DFT results

When HF(ads) → F(ads) + H(ads) on Mo(110) with 7.1 F atoms per nm² preadsorbed (slab cell with a surface area of 1.12 nm²) is calculated with r2SCAN+rVV10//rev-vdW-DF2 (remark: not checked against measurements; the layer rearranges into a higher form than its reference, and a lower one may exist; an adsorbed state may be short-lived), the reaction energy with each species adsorbed separately is -1.28 eV.
We ran r2SCAN+rVV10//rev-vdW-DF2 on the surface reaction CH₃NC_ads → CH₃N_ads + C_ads at the Al-terminated (100) surface of RuAl (remark: not checked against measurements) and found that its reaction energy with each species adsorbed separately is 0.47 eV.
When the reaction O-H* + Ru(C6H6)(chd) → O-Ru(C6H6)(chd·H)* (Ru(C6H6)(chd) = (benzene)(1,3-cyclohexadiene)ruthenium) on amorphous MoO3 with 4.1 OH per nm² (a model of molybdenum's native oxide) (1.46 nm² cell) is calculated with HSE06-D3(BJ)//r2SCAN+rVV10 (remark: not checked against measurements; one patch of a glass that a learned potential made), the ΔE_r for forming the adsorbed products from the non-interacting reactants is -1.76 eV.
When ZnBr* + H* → Zn* + HBr* on the W(110) surface is calculated with RPBE//rev-vdW-DF2 (remark: this method puts whole depositions too far uphill), the reaction energy with each species adsorbed separately is 1.90 eV.
We ran RPBE//rev-vdW-DF2 on the reaction TaH3(Cp)* → TaH3* + (Cp)* on Si-terminated TaSi2(10-12) (remark: this method puts whole depositions too far uphill; the surface itself rearranges) and found that its reaction energy with each species adsorbed separately is 1.49 eV.
We ran RPBE//r2SCAN+rVV10 on the etch step (*N)SiF3 + HF(g) + H2O(g) → *NH + H2O(g) + SiF4(g) (HF breaking the last Si-N back bond, with H2O as the proton's relay; once the site has reacted with 2 HF; the site also has a dative bond to *NH2) on amorphous Si3N4 with 4.3 NH2 and 4.3 NH per nm² (at the Si that starts bonded to F at 1.61, F at 1.61, F at 1.63, N at 1.72 and N at 2.15 Å, whose 1.72 Å bond breaks, 1.16 nm² cell) (remark: not checked against measurements; its edge-sharing tetrahedra may be unusually reactive; one patch of a glass that a learned potential made; one site of one small amorphous model; the surface is metastable, as it has a lower form) and found that its energy of reaction for infinitely separated reactants and products is -1.09 eV, its energy change on forming the adsorbed products from the separated reactants is -1.11 eV and its ΔE_des for removal of both gas-phase products is 0.01 eV.
We ran r2SCAN+rVV10//rev-vdW-DF2 on the surface reaction CH₃CH₂CH₂CH₂_ads → CH₃CH₂CH₂CH_ads + H_ads on CoSi(100), Co/Si termination (remark: not checked against measurements; the slab's lower magnetic state isn't used) and found that its reaction energy with each species adsorbed separately is 0.42 eV.
We ran RPBE//rev-vdW-DF2 on the reaction Ti(CH3CH(CH2)CH3)Cl3* → Ti(CH3C(CH2)CH3)Cl3* + H* on Al-terminated γ-TiAl(110) (remark: this method puts whole depositions too far uphill) and found that its reaction energy with each species adsorbed separately is 0.46 eV.
When the ring → chain transition of a C6 cluster adsorbed on the (111) face of Rh (chain-C6: a chain of bare carbon atoms, ring-C6: a ring of bare carbon atoms) is calculated with RPBE//rev-vdW-DF2 (remark: not checked against measurements), the reaction energy with each species adsorbed separately is -0.43 eV.
We ran r2SCAN+rVV10 on the etch step *AlF3 + HF(g) → *AlF3-F + H (on 1 O) (HF splitting its H-F bond) on fluorinated α-Al2O3(0001), with 15.3 bridging F per nm² (A_cell = 1.37 nm²) (remark: not checked against measurements; a surface atom is also pulled from its site; the reacting atom has left the lattice) and found that its relative energy of the product (separated reactants = 0) is 0.32 eV.
When the etch step (*Si)2(*SiI)SiI + I2(g) → (*Si)2SiI2 + *SiI2 (I2 breaking the Si-Si dimer bond) on mono-I-terminated Si(100)-(2×1) (one I bonded to each dimer atom) (1.18 nm² slab cell) is calculated with HSE06-D3(BJ)//r2SCAN+rVV10 (remark: not checked against measurements; a ligand bridges two atoms, which the equation doesn't show; includes the strain of a crowded layer; other bonds change too), the energy of reaction, separated reactants to product is 1.71 eV.
When the reaction Ti(NH3)CpCl3* → Ti(NH3)CpCl2* + Cl* on N/Ti-terminated TiN(100) is calculated with r2SCAN+rVV10//rev-vdW-DF2 (remark: this method puts whole depositions too far uphill), the reaction energy with each species adsorbed separately is 0.25 eV.
We ran PBE0-D3(BJ) on r2SCAN+rVV10 geometries on the reaction Si-O + NH3 → Si-NH2 + H-O of one molecule with one Si-O bond in fluorosilicate glass (SiOF) with 7% F (modelled as Si36F8O68) (at one 1.61 Å bond picked for a low transition state, with the attacked Si bonded to 1 F and 3 O, and the leaving O to 2 Si at an angle of 135° to the bond) (remark: the same calculation in r2SCAN+rVV10 missed its lab check on reaction energies; the glass is a bond-switching model) and found that its reaction energy ΔE referenced to the isolated molecule and the bare glass, negative if favorable is 0.18 eV.
We ran r2SCAN+rVV10//rev-vdW-DF2 on the reaction NH2* → NH* + H* on Ru(0001) precovered with 5.9 NH per nm² (1.02 nm² cell) (remark: not checked against measurements; the layer rearranges into a lower form than its reference) and found that its reaction energy with each species adsorbed separately is -0.24 eV.
We ran rev-vdW-DF2 on the reaction between adsorbed Ni(acac)2 and one oxygen adatom on Ni(111) yielding surface-bound Ni(CH₃C(O)CHC(CH₂)O)(acac) and OH species (acac: acetylacetonate) (remark: this method puts whole depositions too far uphill) and found that its reaction energy with each species adsorbed separately is -0.08 eV.
When the reaction MoI* + H* → Mo* + HI* on Si-terminated tetragonal MoSi₂(112) is calculated with RPBE//rev-vdW-DF2 (remark: this method puts whole depositions too far uphill), the reaction energy with each species adsorbed separately is 2.55 eV.